Simulation summary

## KRbU<sub>2</sub>O<sub>6</sub> [#225], +3% [111] uniaxial strain
r2SCAN results
highest spin moment of any atom: 1.086 μB
50th-percentile optical transition energy: 7.037 eV
E(ε) − E(0): 6.246 meV per atom
uniaxial stress (+ tensile, − compressive): 4.323 GPa